Simulation summary

| formula | case | theory | remark | result |
|---|---|---|---|---|
| the aqueous cleavage of the Si-Ge bond of SiF3-Ge(SiH3)3 (a cluster model of SiGe) by HF | 3 further explicit waters, etchant at 1 mol/L, associative path | r2SCAN-D4/SMD//B3LYP-D4 | this method missed its lab check | Gibbs energy change ΔG for forming the prereaction complex from the separated reactants at 25 °C 27.4 kJ/mol; relative Gibbs energy of intermediate 1 (adduct, 25 °C, separated reactants = 0) -0.8 kJ/mol; ΔG(isolated reactants → transition state 2) for cleavage of the Si–Ge bond at 25 °C 54.4 kJ/mol; relative free energy of the bond-cleaved second intermediate bearing a new group on its center (25 °C, sum of isolated reactants set to zero) 45.0 kJ/mol; ΔG(separated reactants → product complex) at 25 °C -70.1 kJ/mol |
| neutral Ge–Si bond hydrolysis in GeH2(SiH3)–SiH3 (SiGe cluster model) in water | no further explicit waters, etchant at 1 mol/L, direct path with no adduct | DLPNO-CCSD(T)/CBS//B3LYP-D4 plus ωB97M-V/SMD solvation | this method missed its lab check | Gibbs energy change ΔG for forming the prereaction complex from the separated reactants at 25 °C 10.7 kJ/mol; ΔG_TS vs. isolated reactants (Ge–O formation + Ge–Si scission + H transfer, T = 25 °C) 230.1 kJ/mol; ΔG(separated reactants → product complex) at 25 °C 29.3 kJ/mol |
| reaction in which water breaks the Si-H bond of aqueous SiH2(OH)-H | 3 further explicit waters, in pure water, associative path | DLPNO-CCSD(T)/CBS//B3LYP-D4 plus ωB97M-V/SMD solvation | this method missed its lab check | Gibbs energy change ΔG for forming the prereaction complex from the separated reactants at 25 °C 12.3 kJ/mol; relative Gibbs energy of the intermediate adduct (25 °C, separated reactants taken as zero) 108.2 kJ/mol; Gibbs free energy of TS2 (Si–H bond cleavage with H transfer) relative to the separated reactants at 25 °C 116.7 kJ/mol; ΔG(separated reactants → product complex) at 25 °C -73.3 kJ/mol |
| cleavage of the Ti–O bond by HF in water for the Ti(OH)3-OTi(OH)3 cluster model of TiO2 | 1 further explicit water, etchant at 1 mol/L, a path on which the metal first binds the new group | ωB97M-V/C-PCM//B3LYP-D4 | this method missed its lab check; includes the metal's uptake of water; the metal may hold too few waters; forms with a further bridge, which can be much lower, were left out | Gibbs energy change ΔG for forming the prereaction complex from the separated reactants at 25 °C 15.7 kJ/mol; relative free energy of the pre-cleavage intermediate carrying a new non-aqua ligand on the metal (25 °C, sum of isolated reactants set to zero) -40.7 kJ/mol; ΔG(isolated reactants → transition state 2) for cleavage of the Ti–O bond at 25 °C 32.4 kJ/mol; ΔG(separated reactants → product complex) at 25 °C 6.9 kJ/mol |
| hydrolytic cleavage of the indium–arsenic bond of the InAs model compound In(OH)2(H2O)-AsH2 by H3O⁺ in aqueous acid | 6 further explicit waters, etchant at 1 mol/L, hydrolysis | ωB97M-V/SMD//B3LYP-D4 | this method missed its lab check; includes the metal's uptake of water; the metal may hold too few waters | Gibbs energy change ΔG for forming the prereaction complex from the separated reactants at 25 °C -52.3 kJ/mol; G(TS1) − G(separated reactants), 3 H transfers, 25 °C 42.3 kJ/mol; free-energy change at 25 °C from the separated reactants to the intermediate with the bond unbroken and no new group besides water on the metal -17.8 kJ/mol; ΔG(separated reactants → product complex) at 25 °C -17.1 kJ/mol |
| Si–H bond-breaking reaction of Si(SiH3)(SnH3)(OH)–H, a cluster model for SiGeSn, with HF2⁻(aq) | 3 further explicit waters, etchant at 1 mol/L, associative path | LC-ωPBE-D3(BJ)/SMD//B3LYP-D4 | this method missed its lab check | Gibbs energy change ΔG for forming the prereaction complex from the separated reactants at 25 °C 20.5 kJ/mol; ΔG_TS1 relative to the sum of the isolated reactants (Si–F bond making, T = 25 °C) 66.4 kJ/mol; relative Gibbs energy of the intermediate adduct (25 °C, separated reactants taken as zero) 37.8 kJ/mol; Gibbs free energy of TS2 (Si–H bond cleavage with H transfer) relative to the separated reactants at 25 °C 63.7 kJ/mol; ΔG(separated reactants → product complex) at 25 °C -55.2 kJ/mol |
| the aqueous cleavage of the Si-N bond of Si(CH3)(NH2)2-NHSiH3 (a cluster model of SiCN) by HF with H3PO4 | 3 further explicit waters, etchant at 1 mol/L, its parts already together, associative path | ωB97M-V/C-PCM//B3LYP-D4 | this method missed its lab check | Gibbs energy change ΔG for forming the prereaction complex from the separated reactants at 25 °C 3.0 kJ/mol; ΔG_TS1 relative to the sum of the isolated reactants (Si–F bond making, T = 25 °C) 18.5 kJ/mol; relative Gibbs energy of intermediate 1 (adduct, 25 °C, separated reactants = 0) -48.5 kJ/mol; relative free energy at 25 °C of the adduct formed as the second intermediate, with the sum of the isolated reactants set to zero -10.9 kJ/mol; ΔG(TS3) vs. separated reactants (Si–O formation, H transfer, 25 °C) 2.5 kJ/mol; G(INT3, adduct) − G(separated reactants) at 25 °C -72.8 kJ/mol |
| Al–As oxidation by Br2(aq) in AlAs modeled as the AlCl2(H2O)-AsH2 cluster | 3 further explicit waters, etchant at 1 mol/L, multistep oxidation | LC-ωPBE-D3(BJ)/SMD//B3LYP-D4 | this method missed its lab check; includes the metal's uptake of water; the metal may hold too few waters | Gibbs energy change ΔG for forming the prereaction complex from the separated reactants at 25 °C -5.8 kJ/mol; Gibbs energy of the intermediate relative to the separated reactants (with the bond whole and no new group other than water on the metal after the oxidant has split, 25 °C) -256.2 kJ/mol; ΔG(isolated reactants → transition state 2) for cleavage of the Al–As bond at 25 °C -247.9 kJ/mol; ΔG(separated reactants → product complex) at 25 °C -287.4 kJ/mol |